Nb4Mn2Ge [P6/mmm] / DFT-r2SCAN / ΔH_f -0.22 eV per atom
HfN (hafnium nitride) [P6_3/mmc] / DFT-r2SCAN / shear modulus 190 GPa / elastic modulus (E) 463 GPa; vs expt.: HfN (cubic, Fm-3m): shear modulus 202 GPa; HfN (rock salt, Fm-3m): Young's modulus 411 GPa
MgPtMoO6 [P42nm] / DFT-r2SCAN / ΔH_f -1.79 eV per atom
NbMn2C2 [R-3m] / DFT-r2SCAN / bulk modulus K 197 GPa